DFT results

| crystal | system | method | remark | inclination of the molecular tails to the surface normal [deg] |
|---|---|---|---|---|
| clean Mo(110) | ordered monolayer of the carboxylic acid C5H10O2 (R-COOH → RCOO* + ½ H2, R = butyl), 4.77 molecules/nm², 1 per cell | rev-vdW-DF2 | this kind of calculation missed its lab check; such tilts were far too large; a carboxylate has bent over, and binds through its carbon too | 45 |
| bare monoclinic ZrO2(-111) | ordered monolayer of the thiol C8H18S (R-SH → RS* + H*, R = octyl, H* on a surface anion), 2.25 molecules per nm², 1 per cell | rev-vdW-DF2 | this kind of calculation missed its lab check; such tilts were far too large | 70 |
| bare Cu(100) | ordered monolayer of the carboxylic acid C11H5F17O2 (R-COOH → RCOO* + ½ H2, R = 1H,1H,2H,2H-perfluorodecyl), 2.25 molecules per nm², 1 per cell | rev-vdW-DF2 | this kind of calculation missed its lab check; such tilts were far too large | 55 |
| clean W(110) | ordered monolayer of the alkyne C20H38 (R-C≡CH → RCC* + ½ H2, R = octadecyl), 4.72 molecules/nm², 1 per cell | rev-vdW-DF2 | this kind of calculation missed its lab check; such tilts were far too large | 34 |
| clean Ru(0001) | ordered monolayer of the alkyne C6H10 (R-C≡CH → RCC* + ½ H2, R = butyl), 3.97 molecules/nm², 1 per cell | rev-vdW-DF2 | this kind of calculation missed its lab check; such tilts were far too large | 44 |
| bare α-Al2O3(0001) | ordered monolayer of the phosphonic acid C10H6F17O3P (R-PO(OH)2 → RPO3H* + H*, R = 1H,1H,2H,2H-perfluorodecyl, H* on a surface anion), 2.56 molecules per nm², 1 per cell | rev-vdW-DF2 | this kind of calculation missed its lab check; such tilts were far too large; protons moved, so the layer isn't quite the equation's product; includes a rearrangement of the surface | 51 |
| pristine (111) face of Cu₂O | ordered monolayer of the thiol C7H8S (R-SH → RS* + H*, R = benzyl, H* on a surface anion), 3.23 molecules/nm², 1 per cell | rev-vdW-DF2 | this kind of calculation missed its lab check; such tilts were far too large; a non-stoichiometric surface may be more stable; includes a rearrangement of the surface | 45 |
| clean Pt(111) | ordered monolayer of the thiol C8H18S (R-SH → RS* + ½ H2, R = octyl), 3.75 molecules/nm², 1 per cell | rev-vdW-DF2 | this kind of calculation missed its lab check; such tilts were far too large | 49 |
| α-cristobalite SiO₂(101) surface with 4.9 single silanol groups per nm² | ordered monolayer of the silanetriol C6H8O3Si (O-H* + R-Si(OH)3 → O-Si(OH)2R* + H2O, R = phenyl), 2.45 molecules/nm², 1 per cell | rev-vdW-DF2 | this kind of calculation missed its lab check; such tilts were far too large; the silanes aren't cross-linked | 75 |
| clean Co(0001) | ordered monolayer of the carboxylic acid C5H10O2 (R-COOH → RCOO* + ½ H2, R = butyl), 3.81 molecules/nm², 1 per cell | rev-vdW-DF2 | this kind of calculation missed its lab check; such tilts were far too large | 56 |
| adsorbate-free monoclinic HfO₂(1̄11) surface | ordered monolayer of the carboxylic acid C7H6O2 (R-COOH → RCOO* + H*, R = phenyl, H* on a surface anion), 2.29 molecules/nm², 1 per cell | rev-vdW-DF2 | this kind of calculation missed its lab check; such tilts were far too large | 14 |
| pristine (100) face of TiN | ordered monolayer of the carboxylic acid C9H18O2 (R-COOH → RCOO* + ½ H2, R = octyl), 3.74 molecules/nm², 1 per cell | rev-vdW-DF2 | this kind of calculation missed its lab check; such tilts were far too large | 49 |
| clean Ir(111) | ordered monolayer of the phosphonic acid C12H27O3P (R-PO(OH)2 → RPO3H* + ½ H2, R = dodecyl), 5.24 molecules/nm², 1 per cell | rev-vdW-DF2 | this kind of calculation missed its lab check; such tilts were far too large | 7 |
| Ge(100)-(2×1):H with one H per dimer Ge | ordered monolayer of the alkyne C6H10 (Ge-H* + R-C≡CH → Ge-CH=CHR*, R = butyl), 3.13 molecules/nm², 1 per cell | rev-vdW-DF2 | this kind of calculation missed its lab check; such tilts were far too large | 65 |
| clean Au(111) | ordered monolayer of the phosphonic acid C12H27O3P (R-PO(OH)2 → RPO3H* + ½ H2, R = dodecyl), 4.58 molecules/nm², 1 per cell | rev-vdW-DF2 | this kind of calculation missed its lab check; such tilts were far too large; without the herringbone reconstruction | 39 |
| bare anatase TiO2(101) | ordered monolayer of the alcohol C4H10O (R-OH → RO* + H*, R = butyl, H* on a surface anion), 2.58 molecules per nm², 1 per cell | rev-vdW-DF2 | this kind of calculation missed its lab check; such tilts were far too large; protons moved, so the layer isn't quite the equation's product | 86 |